Computed values

When an O atom (neighbours Zn at 1.99 Å (which has 5 O), Zn at 2.00 Å (4 O), Zn at 2.01 Å (4 O), Zn at 2.03 Å (4 O)) in amorphous In-Zn oxide (In:Zn = 1:5) (defect-free, quenched sample 3, 1 eV broadening, energy scale calibrated to ZnO's measured peak) is calculated with r²SCAN with a full core hole (remark: not checked against measurements; a learned potential made the glass), the peak cross-section of the O K-edge absorption (1st of 3 peaks) is 1.07 Mb, the peak cross-section of the O K-edge absorption (2nd of 3 peaks) is 0.41 Mb and the peak cross-section of the O K-edge absorption (3rd of 3 peaks) is 0.42 Mb.
We ran r²SCAN+rVV10 on the band of the symmetric N-H stretch of hydrogen-bonded NH2 bonded to Si (one mode per cell) at the reacting site after the step N-H* + Hf(NMe2)4 → N-Hf(NMe2)3* + HNMe2 on amorphous Si3N4 surface terminated with 4.3 NH2 and 4.3 NH groups per nm² (1.2 nm² surface cell) (remark: not checked against measurements; one small patch, and a learned potential made the glass; the product may have lower forms) and found that its infrared intensity (per cell, field normal to the surface) is 0.9 km/mol.
We ran r²SCAN+rVV10 on rescaled r²SCAN geometries on an argon interstitial defect (Ar_i) in Al3Ti (I4/mmm) (Ar displaces one Al atom and takes its lattice site, in equilibrium with Ar at 1 bar, neglecting compound formation) (remark: not checked against measurements; the lowest interstitial has a host atom off its site, which may take a high barrier to reach; in the undisturbed crystal it would dissolve less, bind to vacancies much more strongly and perhaps move faster) and found that its log10 of the solubility in Ar atoms per host atom (100 °C) is -118.6, its log10 of the solubility in Ar atoms per host atom (400 °C) is -68.5 and its log10 of the solubility in Ar atoms per host atom (800 °C) is -45.3.
We ran rev-vdW-DF2 on the reaction Rh(hfac)(CO)2* → Rh(hfac)(CO)* + CO* on Rh(100) (hfac: hexafluoroacetylacetonate) (remark: this method missed its lab check) and found that its activation barrier from the adsorbed reactant is 0.22 eV and its energy of the transition state relative to the gas-phase reactant is -4.04 eV.
We ran DFT-r2SCAN on a carbon–lanthanum defect pair (C_Al–La_Al) in alpha-Al2O3 (charge 0, C1 symmetry, local vibrational mode: the 2nd highest of 3) (remark: its lab check passed, but had no case like this) and found that its harmonic wavenumber is 1160 cm-1 and its harmonic wavenumber (¹³C in place of ¹²C at the defect's C) is 1138 cm-1.
When the reaction Si2H6* → SiH3SiH2* + H* on Mo(110) precovered with 7.1 F per nm² (1.12 nm² cell) is calculated with r²SCAN+rVV10//rev-vdW-DF2 (remark: not checked against measurements; the layer rearranges into a higher form than its reference, and a lower one may exist; an adsorbate has partly split; an adsorbed state may be short-lived; it may split as it lands), the reaction energy (each species adsorbed separately) is -0.01 eV.
We ran r²SCAN on HSE06 geometries on a lanthanum–lutetium defect pair (La_Hf–Lu_Hf) in baddeleyite-type HfO2 (charge -1, spin 1/2, about C1 symmetry, nucleus: O with 3 Hf at 2.13 to 2.21 Å and 1 La at 2.43 Å, 4.45 Å from the atom with the most spin) (remark: this charge is never the stable one) and found that its quadrupole coupling eQVzz/h of ¹⁷O is 0.86 MHz and its net spin on the atom (in its Voronoi cell) is 0.017 electrons.
When an O atom (bonded to 2 In and 2 Zn; 2.68 Å from the defect) at interstitial H (charge -1; as a hydroxyl; nearest metals Ga at 2.4 Å, In at 2.4 Å, Ga at 2.5 Å, Zn at 2.6 Å and Ga at 2.7 Å) in amorphous In-Ga-Zn-O (In:Ga:Zn = 1:4:1) is calculated with DFT-r2SCAN (remark: not checked against measurements; a learned potential made the glass; metals trap two of the electrons, and in HSE06 such forms are almost never as stable as charge +1; without the cell's charged background, about 0.2 eV higher per unit of positive charge; with the core hole its sign may differ), the initial-state O 1s binding-energy shift (relative to its element's mean in the defect-free film) is -0.41 eV and the initial-state O 1s binding-energy shift (relative to the same atom without the defect) is -0.38 eV.
When the band of the Ga-O stretch of O bonded to Ga and Mo (mixed with the Mo-O stretch of O bonded to Ga and Mo; one mode per cell) at the reacting site after the step O-H* + MoO2Cl2 → O-MoO2Cl* + HCl on amorphous InGaZnO4 surface model (OH coverage = 6.9 nm⁻²) (1.2 nm² surface cell) is calculated with r²SCAN+rVV10 (remark: not checked against measurements; one small patch, and a learned potential made the glass; the product may have lower forms; less sure, as it couples to atoms that were held), the infrared intensity (per cell, field normal to the surface) is 5.3 km/mol.
We ran LAK on r²SCAN geometries on a Ga atom (neighbours O at 1.84, 1.86 and 1.90 Å; nearest metal Zn at 3.14 Å; 1.94 Å from the defect) with the most spin in its sphere at an O vacancy holding one H (charge 0; as H on metal; the missing O was bonded to 1 In, 1 Ga and 2 Zn; nearest metals Zn at 1.8 Å, Ga at 1.9 Å, Zn at 2.1 Å, In at 2.6 Å and Zn at 3.3 Å) in amorphous In-Ga-Zn oxide (In:Ga:Zn = 4:2:3) (remark: not checked against measurements; a learned potential made the glass; it may ionize in a larger cell; the isotropic part lacks core polarization; this form is never the stable one in HSE06) and found that its isotropic ⁶⁹Ga hyperfine coupling is 2515 MHz, its principal ⁶⁹Ga hyperfine value (smallest in size) is 2450 MHz, its principal ⁶⁹Ga hyperfine value (middle in size) is 2451 MHz and its principal ⁶⁹Ga hyperfine value (largest in size) is 2645 MHz.
We ran DFT-r2SCAN on cleavage through a sheet of Mn on Al sites in the (10-10) plane of AlN (P63mc) (wurtzite structure, 1.62 Mn per nm² or 1 per 4 primitive cells of the plane, neutral cell, cut between atomic planes 1.79 Å apart, with Al and N outermost on both sides) and found that its rigid separation energy (rigidly separated, far apart) is 5.595 J/m².
When a threefold-coordinated Si atom (O_3≡Si•) near the interface of SiO2 on Si(001) (model 3) (3.6 Å into the amorphous SiO2 from interface 2, total charge 0, reaction: Si• + H2O → Si-OH + H) is calculated with RPBE (remark: one path at one site in one model; the bonds that change differ from those named; not checked against measurements), the energy of the transition state relative to the neutral dangling bond alone and H2O in the gas is 0.50 eV.